GaTa4C2As (No. 187) by r2SCAN meta-GGA → ⟨q_Bader⟩(Ta) 1.50 e, ⟨q_Bader⟩(Ga) -0.76 e, ⟨q_Bader⟩(C) -2.02 e, ⟨q_Bader⟩(As) -1.19 e
C20H13BrClN3O (No. 2) by r2SCAN+rVV10 → ⟨q_Bader⟩(C) 0.18 e, ⟨q_Bader⟩(H) 0.07 e, ⟨q_Bader⟩(O) -1.17 e, ⟨q_Bader⟩(N) -0.99 e, ⟨q_Bader⟩(Br) -0.09 e, ⟨q_Bader⟩(Cl) -0.22 e
lithium lead cadmium bromide (Li2PbCdBr6) (No. 146) by r2SCAN+rVV10 → ⟨q_Bader⟩(Li) 0.91 e, ⟨q_Bader⟩(Pb) 1.21 e, ⟨q_Bader⟩(Cd) 1.10 e, ⟨q_Bader⟩(Br) -0.69 e
Zr2Au3Al (Fmmm) by r2SCAN meta-GGA → ⟨q_Bader⟩(Zr) 1.45 e, ⟨q_Bader⟩(Au) -1.42 e, ⟨q_Bader⟩(Al) 1.37 e
Cd2Na2PoO6 (No. 12) by r2SCAN meta-GGA → ⟨q_Bader⟩(Na) 0.88 e, ⟨q_Bader⟩(Cd) 1.27 e, ⟨q_Bader⟩(Po) 2.91 e, ⟨q_Bader⟩(O) -1.20 e
TiSn intermetallic (No. 62) by r2SCAN meta-GGA → ⟨q_Bader⟩(Ti) 1.15 e, ⟨q_Bader⟩(Sn) -1.15 e
CsPdF3 (Pm-3m) by r2SCAN meta-GGA → ⟨q_Bader⟩(Cs) 0.92 e, ⟨q_Bader⟩(Pd) 1.28 e, ⟨q_Bader⟩(F) -0.73 e
Fe2Co2Ni3 intermetallic (No. 12) by r2SCAN meta-GGA → ⟨q_Bader⟩(Fe) 0.37 e, ⟨q_Bader⟩(Co) -0.05 e, ⟨q_Bader⟩(Ni) -0.21 e
Cd2GeS4 (No. 121) by r2SCAN+rVV10 → ⟨q_Bader⟩(Cd) 0.95 e, ⟨q_Bader⟩(Ge) 1.44 e, ⟨q_Bader⟩(S) -0.83 e
Pt8In2Bi intermetallic (No. 123) by r2SCAN meta-GGA → ⟨q_Bader⟩(Pt) -0.39 e, ⟨q_Bader⟩(In) 1.17 e, ⟨q_Bader⟩(Bi) 0.79 e
YCN2F (No. 11) by r2SCAN meta-GGA → ⟨q_Bader⟩(Y) 2.30 e, ⟨q_Bader⟩(C) 1.81 e, ⟨q_Bader⟩(N) -1.64 e, ⟨q_Bader⟩(F) -0.82 e
ZrRh2Cu intermetallic (No. 225) by r2SCAN meta-GGA → ⟨q_Bader⟩(Zr) 1.71 e, ⟨q_Bader⟩(Rh) -0.85 e, ⟨q_Bader⟩(Cu) -0.01 e
BaMg (Imma) by r2SCAN meta-GGA → ⟨q_Bader⟩(Ba) 0.86 e, ⟨q_Bader⟩(Mg) -0.86 e
zirconium iridium silicide (Zr2Ir5Si3) (No. 36) by r2SCAN meta-GGA → ⟨q_Bader⟩(Zr) 1.79 e, ⟨q_Bader⟩(Ir) -1.33 e, ⟨q_Bader⟩(Si) 1.02 e
HgAsBr (No. 11) by r2SCAN+rVV10 → ⟨q_Bader⟩(Hg) 0.37 e, ⟨q_Bader⟩(As) 0.09 e, ⟨q_Bader⟩(Br) -0.46 e
thorium platinum beryllium silicide (Th2Pt4BeSi3) (No. 115) by r2SCAN meta-GGA → ⟨q_Bader⟩(Th) 1.96 e, ⟨q_Bader⟩(Pt) -1.89 e, ⟨q_Bader⟩(Be) 1.43 e, ⟨q_Bader⟩(Si) 0.74 e
VWRuPt intermetallic (No. 47) by r2SCAN meta-GGA → ⟨q_Bader⟩(V) 1.14 e, ⟨q_Bader⟩(W) 0.65 e, ⟨q_Bader⟩(Ru) -0.49 e, ⟨q_Bader⟩(Pt) -1.29 e
Rh5Pt3 intermetallic (No. 65) by r2SCAN meta-GGA → ⟨q_Bader⟩(Rh) 0.14 e, ⟨q_Bader⟩(Pt) -0.23 e
YZnSn intermetallic (No. 194) by r2SCAN meta-GGA → ⟨q_Bader⟩(Y) 1.62 e, ⟨q_Bader⟩(Zn) -0.44 e, ⟨q_Bader⟩(Sn) -1.18 e
Pr3Ni6Ga2 intermetallic (No. 229) by r2SCAN meta-GGA → ⟨q_Bader⟩(Pr) 1.18 e, ⟨q_Bader⟩(Ni) -0.48 e, ⟨q_Bader⟩(Ga) -0.30 e
francium thallium cobalt fluoride (Fr2TlCoF6) (No. 71) by r2SCAN+U → ⟨q_Bader⟩(Fr) 0.94 e, ⟨q_Bader⟩(Tl) 0.89 e, ⟨q_Bader⟩(Co) 1.97 e, ⟨q_Bader⟩(F) -0.79 e
zero-dimensional perovskite tetracesium lead hexabromide by r2SCAN+rVV10 → ⟨q_Bader⟩(Cs) 0.84 e, ⟨q_Bader⟩(Pb) 1.15 e, ⟨q_Bader⟩(Br) -0.75 e
Zn2Cu2La2CaSi4 (No. 71) by r2SCAN meta-GGA → ⟨q_Bader⟩(Ca) 1.41 e, ⟨q_Bader⟩(La) 1.51 e, ⟨q_Bader⟩(Cu) -0.61 e, ⟨q_Bader⟩(Zn) 0.01 e, ⟨q_Bader⟩(Si) -0.81 e
C8H6CdClN3O3S (No. 4) by r2SCAN+rVV10 → ⟨q_Bader⟩(Cl) -0.66 e